Relaxed structures from a DFT study of Ni on Mo's site beside an adatom of H in free-standing monolayer 2H-MoS2

They can include metastable forms and reference structures, such as a clean host or a free molecule. Learned potentials proposed many of the starting structures, and made any amorphous part.

A slab (HMo35NiS72, net moment 3 μB), relaxed in HSE06:
109
Lattice="18.902 0 0 -9.451 16.3696 0 0 0 19" pbc="T T F"
S 3.196 1.844 7.306
S 6.33 1.824 7.339
S 0.013 1.876 7.313
S -1.582 4.57 7.339
S 1.591 4.594 7.316
S 4.745 4.57 7.339
S -0.001 7.29 7.349
S -6.284 12.714 7.339
S -3.138 12.723 7.349
S -7.819 15.441 7.313
S -4.676 15.45 7.316
S 9.467 1.818 7.365
S 12.606 1.806 7.394
S 15.747 1.761 7.428
S 11.033 4.544 7.371
S 14.175 4.531 7.376
S 7.89 4.555 7.357
S -3.156 7.275 7.361
S 3.156 7.294 7.351
S 6.308 7.289 7.365
S 9.452 7.282 7.371
S 12.599 7.274 7.367
S -4.728 9.998 7.361
S -1.575 10.003 7.357
S 1.575 10.01 7.366
S 4.721 10.009 7.383
S 7.867 10.014 7.395
S 11.012 10.01 7.377
S 0.005 12.728 7.366
S 3.149 12.731 7.402
S 6.282 12.736 7.435
S 9.399 12.757 7.428
S 4.719 15.442 7.434
S -1.556 15.455 7.351
S 1.577 15.453 7.383
S 7.972 15.515 7.727
Ni 0.458 0.263 8.738
Mo 3.221 0.014 8.846
Mo 1.623 2.781 8.846
Mo 6.318 -0.002 8.888
Mo 9.447 -0.001 8.915
Mo 4.75 2.742 8.874
Mo 7.887 2.732 8.901
Mo 11.027 2.728 8.925
Mo 14.171 2.727 8.944
Mo -1.58 2.777 8.892
Mo -3.148 5.459 8.91
Mo 0.006 5.467 8.887
Mo 3.158 5.472 8.888
Mo 6.31 5.463 8.901
Mo 9.456 5.459 8.913
Mo 12.604 5.458 8.918
Mo -4.726 8.184 8.911
Mo -1.577 8.186 8.904
Mo 1.574 8.187 8.904
Mo 4.722 8.181 8.915
Mo 7.877 8.185 8.925
Mo 11.029 8.186 8.919
Mo -6.297 10.913 8.91
Mo -3.15 10.91 8.904
Mo -0.007 10.909 8.913
Mo 3.137 10.902 8.934
Mo 9.448 10.908 8.944
Mo -7.836 13.612 8.892
Mo -4.713 13.641 8.888
Mo -1.574 13.639 8.904
Mo 1.559 13.634 8.934
Mo 6.28 10.892 8.956
Mo 4.695 13.623 8.985
Mo 7.8 13.569 9.048
Mo 6.2 16.339 9.047
Mo 3.122 16.361 8.956
S 0.018 1.752 10.313
S -7.922 15.509 10.314
S 3.17 1.83 10.403
S 6.305 1.822 10.435
S 4.731 4.549 10.435
S 1.587 4.55 10.43
S 0 7.273 10.446
S -3.152 12.733 10.446
S -4.716 15.468 10.431
S 9.443 1.822 10.462
S 12.586 1.829 10.489
S 15.768 1.856 10.495
S 7.877 4.547 10.452
S -1.554 4.565 10.453
S 11.026 4.553 10.466
S 14.18 4.561 10.471
S -3.148 7.278 10.457
S 3.145 7.268 10.453
S 6.299 7.266 10.462
S 9.456 7.272 10.466
S 12.605 7.277 10.464
S -4.722 10.004 10.457
S -1.582 9.999 10.456
S 1.556 9.989 10.467
S 4.699 9.971 10.485
S 7.877 9.984 10.489
S 11.04 9.999 10.471
S -6.275 12.741 10.454
S -0.022 12.722 10.467
S 3.103 12.704 10.501
S 9.491 12.727 10.495
S -1.584 15.459 10.453
S 1.534 15.453 10.485
S 6.227 12.653 10.556
S 4.62 15.436 10.556
S 7.757 15.391 10.693
H 6.971 14.939 11.694

A slab (HMo35NiS72, net moment 1 μB), relaxed in HSE06:
109
Lattice="18.902 0 0 -9.451 16.3696 0 0 0 19" pbc="T T F"
S 12.58 1.821 7.741
S 15.735 1.83 7.715
S -1.573 4.588 7.725
S 14.168 4.563 7.744
S 6.278 12.702 7.747
S 4.65 15.434 7.714
S 7.772 15.415 7.715
S 0.012 1.84 7.759
S 3.199 1.777 7.849
S 6.308 1.81 7.813
S 9.44 1.82 7.772
S 1.6 4.541 7.763
S 4.736 4.541 7.798
S 7.877 4.549 7.782
S 11.02 4.556 7.763
S -3.155 7.292 7.761
S 0.004 7.28 7.764
S 3.156 7.273 7.771
S 6.307 7.277 7.778
S 9.454 7.285 7.78
S 12.597 7.291 7.772
S -4.732 10.023 7.796
S -1.586 10.012 7.777
S 1.567 9.999 7.766
S 4.722 9.993 7.768
S 7.893 10.012 7.789
S 11.034 10.021 7.807
S -3.176 12.749 7.824
S -0.021 12.729 7.775
S 3.126 12.716 7.754
S 9.504 12.76 7.844
S -1.593 15.456 7.794
S 1.543 15.453 7.756
S -6.317 12.776 7.875
S -4.765 15.474 7.878
S -8.077 15.595 8.218
Ni 18.391 0.229 9.14
Mo 6.217 16.337 9.244
Mo 9.449 -0.001 9.322
Mo 7.89 2.735 9.337
Mo 11.026 2.731 9.305
Mo 14.167 2.731 9.275
Mo -1.575 2.781 9.256
Mo 1.665 2.752 9.336
Mo -3.15 5.461 9.295
Mo 0 5.453 9.303
Mo 3.151 5.469 9.328
Mo 6.31 5.466 9.332
Mo 9.455 5.462 9.322
Mo 12.602 5.461 9.306
Mo -4.724 8.185 9.323
Mo -1.575 8.185 9.313
Mo 1.578 8.184 9.315
Mo 4.725 8.185 9.322
Mo 7.878 8.189 9.329
Mo 11.029 8.187 9.335
Mo -3.146 10.911 9.346
Mo -0.002 10.909 9.321
Mo 3.143 10.906 9.311
Mo 6.289 10.906 9.319
Mo -1.571 13.64 9.346
Mo 1.564 13.636 9.31
Mo 4.7 13.634 9.292
Mo 7.837 13.581 9.307
Mo 3.126 16.366 9.29
Mo 4.755 2.74 9.371
Mo -6.293 10.906 9.371
Mo 9.455 10.913 9.361
Mo -4.719 13.645 9.412
Mo -3.126 16.365 9.374
Mo 3.219 0.05 9.504
Mo -7.847 13.61 9.493
S -0.004 1.715 10.705
S 7.864 15.478 10.73
S 12.608 1.82 10.837
S 15.754 1.81 10.792
S -1.575 4.543 10.843
S 14.18 4.536 10.838
S 4.695 15.455 10.837
S 6.342 1.832 10.908
S 9.471 1.822 10.869
S 11.036 4.546 10.858
S 1.569 4.562 10.878
S 4.738 4.583 10.888
S 7.889 4.558 10.878
S -3.145 7.264 10.858
S 0 7.268 10.855
S 3.148 7.284 10.872
S 6.302 7.284 10.876
S 9.452 7.273 10.876
S 12.608 7.264 10.869
S -4.707 9.978 10.894
S -1.564 9.99 10.875
S 1.575 9.999 10.864
S 4.714 10.002 10.867
S 7.859 9.998 10.883
S 11.025 9.984 10.904
S -3.117 12.715 10.914
S 0.013 12.723 10.875
S 3.14 12.728 10.853
S 6.259 12.727 10.863
S 9.399 12.719 10.929
S -1.538 15.455 10.898
S 1.576 15.457 10.857
S 3.19 1.898 10.957
S -6.249 12.664 10.976
S -4.627 15.463 10.983
H -8.758 15.941 11.17
S -7.57 15.316 11.286

A slab (HMo35NiS72, net moment 3 μB), relaxed in HSE06:
109
Lattice="18.902 0 0 -9.451 16.3696 0 0 0 19" pbc="T T F"
S 7.865 9.97 7.747
S 11.037 9.97 7.747
S -6.268 12.692 7.727
S 6.268 12.692 7.727
S 9.451 12.676 7.717
S -7.833 15.42 7.734
S 7.833 15.42 7.733
S 6.282 1.827 7.797
S 9.451 1.82 7.784
S 12.62 1.827 7.797
S 4.708 4.542 7.814
S 7.869 4.537 7.786
S 11.033 4.537 7.786
S 14.194 4.542 7.814
S -3.141 7.272 7.797
S 0 7.271 7.822
S 3.141 7.273 7.797
S 6.291 7.256 7.776
S 9.451 7.253 7.766
S 12.611 7.256 7.776
S -4.711 9.986 7.76
S -1.569 9.999 7.778
S 1.569 9.999 7.777
S 4.711 9.986 7.76
S -3.137 12.726 7.761
S 0 12.732 7.768
S 3.137 12.726 7.761
S -4.704 15.457 7.756
S -1.573 15.466 7.775
S 1.573 15.466 7.775
S 4.705 15.457 7.756
S 3.089 1.854 7.861
S 15.813 1.854 7.861
S -1.556 4.552 7.868
S 1.556 4.553 7.868
S 0 1.702 8.187
Ni 9.452 15.829 9.158
Mo 9.451 -0.001 9.326
Mo 7.875 2.722 9.336
Mo 11.027 2.722 9.336
Mo 9.451 5.447 9.326
Mo 6.3 5.452 9.34
Mo 12.602 5.452 9.34
Mo -4.727 8.187 9.326
Mo -1.578 8.203 9.348
Mo 1.578 8.203 9.348
Mo 4.727 8.187 9.326
Mo 7.874 8.169 9.31
Mo 11.028 8.169 9.31
Mo -6.29 10.894 9.296
Mo -3.148 10.912 9.314
Mo 0 10.92 9.324
Mo 3.148 10.912 9.314
Mo 6.291 10.894 9.296
Mo 9.451 10.88 9.282
Mo -4.72 13.629 9.301
Mo -1.573 13.641 9.316
Mo 1.573 13.641 9.316
Mo 4.72 13.629 9.3
Mo 7.854 13.566 9.258
Mo 11.048 13.566 9.258
Mo -6.253 16.348 9.314
Mo 6.254 16.348 9.314
Mo -3.148 16.364 9.328
Mo 3.149 16.364 9.328
Mo 4.724 2.73 9.369
Mo 14.179 2.73 9.369
Mo -3.158 5.486 9.375
Mo 0 5.495 9.414
Mo 3.158 5.486 9.375
Mo -1.596 2.831 9.496
Mo 1.596 2.831 9.496
S -7.931 15.461 10.736
S 7.931 15.461 10.735
S 7.877 9.993 10.843
S 11.025 9.993 10.843
S -6.303 12.712 10.841
S 6.303 12.713 10.841
S 9.451 12.698 10.814
S 3.173 1.781 10.928
S 6.312 1.806 10.891
S 9.451 1.812 10.881
S 12.59 1.806 10.891
S 15.729 1.78 10.928
S 7.882 4.543 10.881
S 11.021 4.543 10.881
S 4.744 4.556 10.908
S 14.159 4.556 10.909
S -3.167 7.319 10.899
S 0 7.339 10.92
S 3.168 7.319 10.899
S 6.308 7.28 10.873
S 9.451 7.272 10.863
S 12.594 7.28 10.873
S -4.729 10.01 10.862
S -1.579 10.029 10.879
S 1.579 10.029 10.879
S 4.73 10.01 10.862
S -3.153 12.73 10.858
S 0 12.739 10.868
S 3.153 12.73 10.858
S -4.717 15.428 10.872
S 4.717 15.428 10.871
S -1.573 15.453 10.872
S 1.573 15.453 10.872
S -1.616 4.672 10.988
S 1.617 4.672 10.988
H 0 0.866 11.126
S 0 2.206 11.283

A slab (HMo35NiS72, net moment 1 μB), relaxed in HSE06:
109
Lattice="18.902 0 0 -9.451 16.3696 0 0 0 19" pbc="T T F"
S 3.162 1.824 7.31
S 6.313 1.815 7.341
S 0.009 1.934 7.299
S -1.592 4.585 7.337
S 1.587 4.624 7.31
S 4.733 4.561 7.339
S -0.003 7.305 7.35
S -7.861 15.434 7.341
S -4.691 15.435 7.319
S 9.46 1.813 7.368
S 12.604 1.803 7.396
S 15.742 1.771 7.419
S 7.881 4.545 7.36
S 11.027 4.538 7.374
S 14.17 4.533 7.378
S -3.159 7.284 7.361
S 3.157 7.303 7.354
S 6.302 7.28 7.369
S 9.448 7.27 7.376
S 12.598 7.268 7.371
S -4.729 9.998 7.364
S -1.575 10.011 7.362
S 1.582 10.021 7.371
S 4.729 10.016 7.388
S 7.861 9.995 7.403
S 11.016 9.991 7.387
S -6.313 12.708 7.351
S -3.147 12.724 7.358
S 0.012 12.735 7.372
S 3.173 12.742 7.41
S 9.4 12.699 7.424
S -1.561 15.454 7.358
S 1.591 15.456 7.39
S 6.329 12.75 7.455
S 4.763 15.454 7.451
S 8.083 15.563 7.765
Ni 0.45 0.322 8.723
Mo 1.578 2.813 8.836
Mo -6.262 16.335 8.846
Mo 4.727 2.731 8.871
Mo 7.874 2.723 8.903
Mo 11.022 2.723 8.928
Mo 14.168 2.727 8.945
Mo -1.612 2.79 8.891
Mo 9.45 5.448 8.917
Mo -3.154 5.469 8.911
Mo 0.003 5.481 8.886
Mo 3.155 5.476 8.888
Mo 6.298 5.452 8.903
Mo 12.6 5.452 8.921
Mo -4.727 8.184 8.915
Mo -1.579 8.193 8.907
Mo 1.575 8.195 8.907
Mo 4.723 8.185 8.92
Mo 7.871 8.167 8.931
Mo 11.027 8.169 8.924
Mo -6.292 10.904 8.918
Mo -3.153 10.91 8.909
Mo -0.002 10.916 8.917
Mo 3.147 10.91 8.938
Mo -4.728 13.639 8.895
Mo -1.576 13.639 8.909
Mo 1.572 13.639 8.938
Mo 11.001 13.551 8.917
Mo -3.15 16.365 8.891
Mo -0.002 16.367 8.92
Mo 6.285 10.894 8.963
Mo 9.445 10.878 8.956
Mo 4.726 13.635 8.991
Mo 3.142 16.366 8.96
Mo 7.891 13.556 9.064
Mo 6.261 16.365 9.054
S 0.011 1.798 10.311
S -7.981 15.517 10.287
S 3.13 1.813 10.385
S 6.283 1.817 10.435
S 4.717 4.535 10.435
S 1.578 4.569 10.432
S -0.001 7.284 10.449
S -3.159 12.733 10.45
S -4.736 15.458 10.437
S 9.436 1.817 10.465
S 12.585 1.828 10.493
S 15.76 1.869 10.505
S 7.867 4.537 10.455
S 11.021 4.545 10.469
S -1.562 4.58 10.453
S 14.176 4.562 10.472
S -3.149 7.283 10.461
S 3.145 7.274 10.455
S 6.291 7.255 10.466
S 9.452 7.257 10.472
S 12.606 7.269 10.469
S -4.72 10.001 10.465
S -1.58 10.005 10.46
S 1.562 9.998 10.47
S 4.705 9.977 10.491
S 7.867 9.962 10.498
S 11.048 9.975 10.478
S -6.29 12.729 10.465
S -0.015 12.729 10.47
S 3.126 12.715 10.502
S 9.497 12.659 10.534
S -1.59 15.459 10.454
S 1.548 15.457 10.487
S 6.268 12.665 10.555
S 4.664 15.45 10.551
S 7.819 15.398 10.707
H 7.024 14.948 11.701

A slab (HMo35NiS72, charge -1), relaxed in r2SCAN+rVV10:
109
Lattice="19.0338 0 0 -9.5169 16.4837 0 0 0 19" pbc="T T F"
S 12.675 1.826 7.335
S 15.851 1.838 7.298
S 0.007 1.906 7.303
S -1.587 4.642 7.304
S 1.608 4.598 7.335
S 14.272 4.593 7.335
S 3.156 12.807 7.35
S 6.338 12.791 7.334
S 4.703 15.537 7.303
S 7.871 15.525 7.303
S 3.211 1.794 7.415
S 6.35 1.816 7.399
S 9.509 1.826 7.366
S 4.766 4.572 7.381
S 7.931 4.573 7.373
S 11.1 4.58 7.357
S 0.003 7.346 7.35
S 3.177 7.333 7.359
S 6.348 7.324 7.369
S 9.521 7.328 7.373
S 12.69 7.335 7.366
S -3.176 7.35 7.353
S -4.763 10.092 7.386
S -1.596 10.089 7.368
S 1.579 10.077 7.358
S 4.754 10.065 7.358
S 7.94 10.07 7.381
S 11.119 10.075 7.399
S -3.2 12.836 7.41
S -0.019 12.821 7.368
S 9.568 12.805 7.414
S -1.605 15.562 7.386
S 1.563 15.559 7.352
S -6.375 12.858 7.45
S -4.806 15.575 7.45
S -8.182 15.713 7.787
Ni 18.53 0.291 8.698
Mo -1.583 2.819 8.833
Mo 6.284 16.444 8.833
Mo 7.941 2.746 8.935
Mo 11.107 2.743 8.906
Mo 14.275 2.747 8.87
Mo 1.672 2.796 8.907
Mo -3.169 5.507 8.892
Mo 0.001 5.506 8.892
Mo 3.168 5.512 8.919
Mo 6.349 5.498 8.928
Mo 9.521 5.492 8.922
Mo 12.695 5.492 8.907
Mo -4.755 8.244 8.924
Mo 1.588 8.249 8.912
Mo 4.755 8.243 8.92
Mo 7.93 8.235 8.927
Mo 11.109 8.233 8.935
Mo -1.586 8.25 8.912
Mo -3.171 10.989 8.944
Mo -0.002 10.99 8.922
Mo 3.167 10.983 8.912
Mo 6.327 10.984 8.918
Mo 7.932 13.637 8.906
Mo -1.585 13.735 8.944
Mo 1.579 13.731 8.912
Mo 4.749 13.729 8.891
Mo -0.001 16.479 8.924
Mo 3.163 16.474 8.891
Mo 4.779 2.752 8.956
Mo -6.33 10.984 8.966
Mo 9.523 10.968 8.955
Mo -4.765 13.74 8.997
Mo -3.161 16.473 8.967
Mo 3.217 0.04 9.063
Mo 11.09 13.676 9.062
S 0.006 1.739 10.282
S 8.014 15.609 10.281
S 12.709 1.827 10.443
S 15.884 1.818 10.385
S -1.579 4.579 10.443
S 14.289 4.563 10.443
S 4.761 15.561 10.443
S 6.372 1.839 10.507
S 9.537 1.83 10.477
S 3.191 1.898 10.534
S 1.576 4.599 10.472
S 4.761 4.605 10.485
S 7.939 4.582 10.483
S 11.116 4.571 10.465
S -3.164 7.319 10.466
S 0.001 7.326 10.459
S 3.167 7.336 10.476
S 6.341 7.328 10.48
S 9.518 7.317 10.482
S 12.7 7.309 10.477
S 11.11 10.046 10.506
S -4.741 10.053 10.502
S -1.576 10.066 10.483
S 1.586 10.073 10.472
S 4.747 10.072 10.476
S 7.909 10.057 10.485
S -3.153 12.809 10.514
S 0.011 12.815 10.483
S 3.173 12.82 10.459
S 6.322 12.819 10.472
S 9.468 12.77 10.534
S -1.56 15.562 10.502
S 1.596 15.564 10.465
S -6.321 12.773 10.566
S -4.705 15.57 10.567
S -7.892 15.544 10.715
H -7.089 15.08 11.702

A slab (HMo35NiS72, charge -1, net moment 2 μB), relaxed in r2SCAN+rVV10:
109
Lattice="19.0338 0 0 -9.5169 16.4837 0 0 0 19" pbc="T T F"
S 6.369 1.833 7.341
S -0.005 1.857 7.329
S 3.204 1.851 7.311
S -1.602 4.581 7.348
S 1.587 4.615 7.32
S 4.768 4.597 7.344
S -6.313 12.794 7.333
S -3.147 12.803 7.349
S -7.835 15.534 7.298
S -4.687 15.545 7.31
S 9.527 1.83 7.369
S 12.681 1.819 7.4
S 15.826 1.791 7.422
S 7.938 4.587 7.361
S 11.103 4.579 7.376
S 14.268 4.57 7.385
S -3.177 7.324 7.364
S -0.004 7.332 7.357
S 3.173 7.34 7.357
S 6.347 7.342 7.369
S 9.513 7.338 7.375
S 12.684 7.329 7.371
S -4.755 10.063 7.362
S -1.581 10.067 7.361
S 1.589 10.076 7.371
S 4.754 10.083 7.388
S 7.92 10.092 7.396
S 11.087 10.086 7.378
S 0.012 12.812 7.369
S 3.175 12.824 7.406
S 6.329 12.838 7.438
S 9.465 12.86 7.422
S -1.558 15.558 7.353
S 1.592 15.558 7.385
S 4.766 15.566 7.444
S 8.072 15.66 7.767
Ni 0.534 0.249 8.739
Mo -6.251 16.473 8.847
Mo 7.934 2.749 8.911
Mo 1.61 2.795 8.856
Mo 4.774 2.753 8.883
Mo 11.094 2.75 8.937
Mo 17.38 2.777 8.916
Mo -3.168 5.502 8.925
Mo -0.001 5.494 8.902
Mo 3.169 5.502 8.9
Mo 6.346 5.501 8.912
Mo 9.515 5.501 8.925
Mo 12.684 5.502 8.931
Mo -4.757 8.241 8.923
Mo -1.589 8.24 8.917
Mo 1.583 8.241 8.918
Mo 4.752 8.24 8.928
Mo 7.927 8.248 8.935
Mo 11.102 8.25 8.928
Mo -6.333 10.986 8.918
Mo -3.165 10.981 8.914
Mo -0.003 10.981 8.925
Mo 3.159 10.981 8.946
Mo -7.874 13.695 8.893
Mo -4.731 13.727 8.894
Mo -1.577 13.728 8.915
Mo 1.573 13.729 8.945
Mo -3.147 16.475 8.897
Mo -0.001 16.478 8.926
Mo 14.254 2.75 8.959
Mo 6.325 10.978 8.966
Mo 9.512 10.996 8.95
Mo 4.731 13.728 8.994
Mo 7.859 13.697 9.046
Mo 3.141 16.471 8.967
Mo 15.774 0.023 9.059
S 0 1.711 10.3
S -7.948 15.601 10.319
S 3.18 1.829 10.411
S -4.735 15.563 10.449
S 6.342 1.83 10.451
S 9.502 1.832 10.48
S 12.659 1.839 10.509
S 15.842 1.888 10.535
S -1.575 4.584 10.479
S 1.585 4.568 10.452
S 4.755 4.573 10.452
S 7.924 4.579 10.47
S 11.095 4.588 10.485
S 14.27 4.602 10.49
S -3.17 7.329 10.48
S -0.002 7.316 10.466
S 3.163 7.314 10.472
S 6.339 7.32 10.48
S 9.517 7.329 10.483
S 12.688 7.334 10.482
S 4.735 10.047 10.503
S -4.751 10.072 10.475
S -1.589 10.065 10.477
S 1.57 10.057 10.487
S 7.933 10.066 10.506
S 11.114 10.078 10.485
S -6.308 12.823 10.468
S -3.165 12.815 10.465
S -0.016 12.808 10.486
S 3.132 12.799 10.519
S 9.555 12.835 10.503
S -1.589 15.561 10.471
S 1.548 15.559 10.506
S 6.282 12.761 10.566
S 4.668 15.56 10.568
S 7.829 15.534 10.704
H 7.039 15.071 11.702

A slab (HMo35NiS72, charge -1), relaxed in r2SCAN+rVV10:
109
Lattice="19.0338 0 0 -9.5169 16.4837 0 0 0 19" pbc="T T F"
S 12.671 1.828 7.74
S 15.846 1.84 7.709
S 0.002 1.9 7.724
S -1.589 4.641 7.712
S 1.607 4.589 7.749
S 14.269 4.596 7.74
S 6.347 12.797 7.749
S 4.703 15.539 7.712
S 7.873 15.532 7.724
S 3.206 1.779 7.843
S 6.344 1.814 7.812
S 9.504 1.827 7.772
S 4.762 4.566 7.794
S 7.927 4.574 7.781
S 11.096 4.583 7.762
S 0.004 7.343 7.758
S 3.178 7.33 7.768
S 6.348 7.324 7.778
S 9.519 7.331 7.781
S 12.687 7.339 7.772
S -3.177 7.352 7.757
S -4.762 10.095 7.794
S -1.595 10.089 7.775
S 1.581 10.076 7.764
S 4.758 10.066 7.768
S 7.943 10.076 7.794
S 11.117 10.082 7.812
S -3.202 12.837 7.825
S -0.018 12.82 7.775
S 3.159 12.808 7.757
S 9.579 12.818 7.843
S -1.607 15.56 7.794
S 1.561 15.559 7.757
S -6.375 12.865 7.877
S -4.812 15.571 7.876
S -8.184 15.714 8.246
Ni 18.525 0.295 9.121
Mo -1.593 2.824 9.246
Mo 6.275 16.451 9.246
Mo 7.938 2.746 9.343
Mo 11.103 2.745 9.311
Mo 1.67 2.794 9.328
Mo 14.269 2.751 9.277
Mo -3.171 5.51 9.297
Mo -0.001 5.504 9.301
Mo 3.166 5.51 9.33
Mo 6.347 5.497 9.337
Mo 9.518 5.493 9.328
Mo 12.691 5.495 9.311
Mo -4.755 8.245 9.33
Mo -1.585 8.25 9.318
Mo 1.589 8.248 9.319
Mo 4.756 8.243 9.328
Mo 7.929 8.238 9.337
Mo 11.107 8.236 9.343
Mo 0 10.989 9.328
Mo 3.169 10.984 9.319
Mo 6.328 10.986 9.33
Mo 7.933 13.64 9.328
Mo 1.58 13.731 9.318
Mo 4.75 13.732 9.301
Mo -0.001 16.479 9.33
Mo 3.159 16.475 9.297
Mo 4.776 2.749 9.373
Mo -6.326 10.982 9.38
Mo -3.168 10.987 9.354
Mo 9.524 10.973 9.373
Mo -4.76 13.737 9.421
Mo -1.582 13.733 9.353
Mo -3.157 16.471 9.38
Mo 3.222 0.031 9.505
Mo 11.1 13.678 9.505
S -0.005 1.761 10.708
S 7.99 15.608 10.707
S 12.702 1.829 10.848
S 15.871 1.826 10.797
S 14.284 4.568 10.848
S 6.374 1.838 10.919
S 9.535 1.83 10.883
S -1.586 4.586 10.853
S 1.574 4.602 10.886
S 4.76 4.606 10.898
S 7.938 4.583 10.89
S 11.113 4.573 10.871
S -3.165 7.32 10.871
S 0 7.326 10.866
S 3.167 7.336 10.885
S 6.34 7.328 10.889
S 9.517 7.317 10.89
S 12.699 7.31 10.883
S -4.736 10.048 10.912
S 11.112 10.044 10.919
S -1.572 10.064 10.89
S 1.588 10.072 10.879
S 4.747 10.073 10.885
S 7.908 10.058 10.898
S -3.143 12.804 10.929
S 0.015 12.813 10.89
S 3.173 12.82 10.866
S 6.318 12.819 10.886
S -1.553 15.561 10.911
S 1.595 15.564 10.871
S 4.753 15.564 10.852
S 3.19 1.898 10.959
S -6.303 12.751 10.996
S 9.468 12.772 10.959
S -4.677 15.566 10.996
H -8.839 16.093 11.134
S -7.676 15.42 11.291

A slab (HMo35NiS72, charge -1, net moment 2 μB), relaxed in r2SCAN+rVV10:
109
Lattice="19.0338 0 0 -9.5169 16.4837 0 0 0 19" pbc="T T F"
S 12.659 1.835 7.737
S 0.004 1.854 7.742
S 15.825 1.853 7.71
S -1.59 4.614 7.722
S 14.261 4.6 7.741
S 3.146 12.803 7.748
S 6.313 12.794 7.737
S 4.683 15.546 7.708
S 7.833 15.535 7.706
S 1.554 15.558 7.75
S 3.204 1.776 7.85
S 6.344 1.818 7.811
S 9.499 1.832 7.768
S 1.602 4.574 7.757
S 4.761 4.566 7.795
S 7.925 4.581 7.779
S 11.09 4.591 7.759
S -3.175 7.341 7.756
S 0.004 7.329 7.759
S 3.176 7.321 7.768
S 6.348 7.33 7.776
S 9.516 7.342 7.778
S 12.681 7.346 7.769
S -4.756 10.087 7.791
S -1.591 10.077 7.771
S 1.58 10.066 7.761
S 4.754 10.063 7.765
S 7.948 10.093 7.786
S 11.109 10.1 7.805
S -3.181 12.826 7.816
S -0.015 12.812 7.769
S 9.579 12.874 7.845
S -1.598 15.558 7.788
S -6.332 12.849 7.861
S -4.778 15.565 7.868
S -8.081 15.668 8.229
Ni 18.488 0.253 9.149
Mo 6.243 16.478 9.247
Mo 1.653 2.778 9.334
Mo 7.937 2.751 9.341
Mo 11.095 2.752 9.308
Mo 14.253 2.756 9.28
Mo 17.416 2.795 9.259
Mo -3.174 5.503 9.298
Mo -0.002 5.492 9.306
Mo 3.165 5.503 9.333
Mo 6.347 5.503 9.336
Mo 9.514 5.503 9.326
Mo 12.683 5.504 9.31
Mo -4.754 8.24 9.327
Mo -1.584 8.24 9.317
Mo 1.587 8.24 9.319
Mo 4.755 8.242 9.326
Mo 7.929 8.253 9.333
Mo 11.103 8.251 9.338
Mo -3.159 10.98 9.349
Mo 0.002 10.981 9.324
Mo 3.163 10.981 9.314
Mo 6.331 10.988 9.323
Mo -1.572 13.728 9.349
Mo 1.576 13.728 9.313
Mo 4.728 13.728 9.294
Mo 7.867 13.696 9.301
Mo -0.001 16.479 9.325
Mo 3.142 16.477 9.293
Mo 4.777 2.75 9.375
Mo -6.324 10.977 9.374
Mo 9.52 11.003 9.363
Mo -4.728 13.727 9.414
Mo -3.14 16.469 9.377
Mo 3.265 0.019 9.503
Mo -7.852 13.698 9.486
S -0.008 1.727 10.716
S 7.923 15.599 10.73
S 12.685 1.832 10.848
S 15.841 1.834 10.812
S 14.273 4.575 10.849
S 4.725 15.566 10.847
S 6.377 1.84 10.918
S 9.531 1.833 10.88
S -1.592 4.57 10.853
S 1.571 4.59 10.889
S 4.762 4.606 10.899
S 7.937 4.59 10.889
S 11.106 4.581 10.868
S -3.166 7.313 10.871
S -0.001 7.317 10.867
S 3.167 7.332 10.884
S 6.343 7.337 10.887
S 9.514 7.33 10.886
S 12.692 7.32 10.88
S -4.732 10.042 10.906
S -1.569 10.055 10.888
S 1.588 10.066 10.877
S 4.747 10.073 10.878
S 7.916 10.08 10.893
S 11.1 10.065 10.913
S -3.123 12.793 10.928
S 0.019 12.806 10.887
S 3.161 12.816 10.864
S 6.3 12.823 10.874
S 9.474 12.843 10.924
S -1.542 15.557 10.91
S 1.587 15.562 10.869
S 3.192 1.893 10.959
S -6.267 12.74 10.99
S -4.641 15.555 10.996
H -8.797 16.042 11.102
S -7.614 15.416 11.294
